First-principles data

Ca+Sn co-substituted rocksalt AlN (cation-site fractions: 16.7% Ca, 16.7% Sn), zero external stress, random alloy modelled by one Al$_{32}$Ca$_{8}$Sn$_{8}$N$_{48}$ SQS by r2SCAN+rVV10 => ECN of Al 5.1, average bond length l$_{av}$ of Al 2.042 Å, ECN of Sn 5.7, average bond length l$_{av}$ of Sn 2.175 Å, ECN of Ca 5.8, average bond length l$_{av}$ of Ca 2.305 Å
aluminum-doped HfO$_{2}$ in the polar Pca2_1 phase, Al on 12.5% of cation sites with compensating V_O on 3.12% of O sites, epitaxial constraint: polar phase (111), biaxial strain -2%, orientation of lowest energy for this phase, 1 SQS, Hf$_{28}$Al$_{4}$O$_{62}$ by r2SCAN+rVV10 => ECN of Al 4.9, average bond length l$_{av}$ of Al 1.880 Å, ECN of Hf 6.4, average bond length l$_{av}$ of Hf 2.103 Å, ECN of O 3.2, average bond length l$_{av}$ of O 2.071 Å